When a Si atom (bonded to 1 F at 1.58 Å and 3 O at 1.60 to 1.63 Å; bonded to the added F; 1.9 Å into the amorphous SiO2 from the interface) at a regular Si-Si bond with added 2 F (charge 0; 1.1 Å into the amorphous SiO2 from the interface) in a stack of SiO₂-covered Si(001) is calculated with PBEsol ΔSCF on HSE06 geometries (remark: atoms' shifts narrowly missed their lab check; one small model of the interface; atoms move off their sites; the frozen core made Si's shifts 12% too large in test molecules; includes this model's interface dipole), the Si 2p XPS chemical shift from the mean binding energy inside the defect-free silicon is 3.85 eV, the Si 2p binding energy shift due to initial-state effects, relative to the line averaged over the silicon interior before the defect is introduced is 1.74 eV and the Si 2p XPS shift, screening part (ref. average peak position inside defect-free silicon) is 2.11 eV.